compound & system & functional & remark & principal ²⁵Mg hyperfine value (smallest in size) [MHz] & principal ²⁵Mg hyperfine value (middle in size) [MHz] & principal ²⁵Mg hyperfine value (largest in size) [MHz] \\
\hline
rock-salt magnesium oxide & Os replacing Mg (OsMg), charge +2, spin 1, about D4h symmetry, nucleus: Mg with 6 O at 2.04 to 2.17 Å, 3.04 Å from the atom with the most spin, mean of 8 alike & HSE06 & the isotropic part lacks core polarization & -0.79 & -0.80 & -1.36 \\